First-principles data

Calculations on orthorhombic Ta₂TiFe₃As₃ (Amm2) with PBEsol yield a volume of 13 Å³ per atom. Calculations on the (10-10) surface of KBiTe2 (R-3m) (5.2 Å film) with r2SCAN yield a calculated band gap of 0.0 eV.